Computed values

Task: estimate the r2SCAN+rVV10 result for the etch step F(g) → F (on the site's own Ge), with the surface's Si-Si and Ge-F parted, and Si-F formed (the first reaction of F• near the Ge-Si back bond of (*Si)GeF3; once the site has reacted with 2 F2; Ge in place of the reacting Si atom) on Si(100)(2×1)-F, one F atop each dimer atom (1.18 nm^2 surface supercell).
Answer: d_Ge-F (new bond, product) 1.70 Å